Simulation summary

compound & system & theory & remark & result \\
\hline
the reaction SiH3N(CH3)2* → N(CH3)2* + SiH3* on Si-terminated CoSi2(111) precovered with 9.0 Cl per nm² & 1.12 nm² cell & rev-vdW-DF2 & this method missed its lab check on clean surfaces' barriers; the surface itself rearranges; the layer rearranges into a higher form than its reference, and a lower one may exist; may include a further rebuilding of the surface; a lower path may have been missed; no saddle, and the path may rise further & energy of the proposed path's top above the adsorbed reactant 2.73 eV; energy of the proposed path's top relative to the gas-phase reactant 2.32 eV \\
reaction Cu(hfac)(cod)* → Cu(cod)* + hfac* on Al-terminated θ-CuAl2(001) precovered with 1.6 CH3CH(CH2)CH3 per nm² & 1.83 nm² cell, cod: 1,5-cyclooctadiene, hfac: hexafluoroacetylacetonate & r²SCAN+rVV10//rev-vdW-DF2 & the same calculation in rev-vdW-DF2 missed its lab check on clean surfaces' barriers; the surface itself rearranges; an adsorbed state may be short-lived; it may split as it lands; the layer has a lower arrangement that the search missed; the layer rearranges into a lower form than its reference; no saddle was found on the path & energy of the proposed path's top above the adsorbed reactant 0.19 eV \\
reaction AlH3(N(CH3)3)* → AlH3* + N(CH3)3* on Al-terminated Al3Ti(110) precovered with 3.6 N(CH3)2 per nm² & slab area 1.4 × 10⁻¹⁴ cm² per cell & RPBE//rev-vdW-DF2 & an adsorbed state may be short-lived; it may split as it lands; getting through the layer probably has a higher barrier; no saddle, as the path falls straight to the products; the reactant is unbound in this method, so this means little & energy of the proposed path's top above the adsorbed reactant 0.55 eV \\
elementary step AlHF2* + * → AlHF* + F* on Pt(111) & - & r²SCAN+rVV10//rev-vdW-DF2 & the same calculation in rev-vdW-DF2 missed its lab check; no saddle was found on the path & energy of the proposed path's top above the adsorbed reactant 1.24 eV; energy of the proposed path's top relative to the gas-phase reactant -0.02 eV \\